[DFT-PBE] ilmenite NiTiO3 [R-3], (0001) surface, 4.5 Å thick film (remark: not the ground state): electron affinity = 1.99 eV